Simulation summary

HISS run on Ge_Hf near the a-HfO2/a-SiO2 interface, 0.1 Å into the amorphous HfO2 from interface 2, at a site bonded to 7 O (remark: one site in one model; a metastable level in HSE06; the same calculation in HSE06 missed its lab check) finished: thermodynamic charge-state transition energy (0/-1) measured from the valence band top of amorphous HfO2 = 4.30 eV